Q: What does HSE06 give for orthorhombic VTlF<sub>8</sub> (space group Amm2) (-1% uniaxial strain parallel to [001])?
A: The calculated E<sub>gap</sub> is 3.18 eV.

Q: What does PBEsol give for monoclinic ordered Cd<sub>0.6</sub>Zn<sub>0.4</sub>Te (space group Cm) (under biaxial strain of -0.8% in the (100) plane)?
A: The volume is 31.0 Å³/atom.